Within r²SCAN+rVV10, Ag2 S3 Se1 Sn1 Sr1 (P1, No. 1) is found to have a Pugh's ratio B/G of 2.82, a longitudinal wave speed cL of 3.56 km s⁻¹, a shear wave velocity of 1.74 km s⁻¹, a Debye sound velocity vD of 1.96 km s⁻¹, a Debye temperature (ΘD) of 202 K and an amorphous limit of the lattice thermal conductivity of 0.47 W/(m K).

Within r2SCAN meta-GGA, Sc3O2N (Immm) is found to have a (ρλ)_max (worst transport axis) of 12.6 ×10⁻¹⁶ Ω m².